Calculated properties

hybrid DFT (HSE06) predicts that the (100) surface plane of tetragonal Cd1 Hg2 S4 Zn1 (No. 121) (11.5-Å-thick slab) has a VBM depth below vacuum of 6.96 eV. DFT (PBEsol) predicts that rhombohedral C1 Ge5 Si4 (No. 160) has a Debye temperature from elastic constants of 436.7 K.